lead tantalum sulfide PbTa2S3 (P-6m2, hexagonal) by r²SCAN+rVV10 => net spin moment 0.0 Bohr magnetons per atom
lithium chromium hydride LiCrH2 (P4/nmm, tetragonal) by r²SCAN => net spin moment 0.0 Bohr magnetons per atom
sodium barium iron oxide NaBa2Fe3O7 (R3, rhombohedral) by r²SCAN => net spin moment 0.0 Bohr magnetons per atom
gold tantalum sulfide AuTaS4 (I4/mcm, tetragonal) by rev-vdW-DF2 => net spin moment 0.0 Bohr magnetons per atom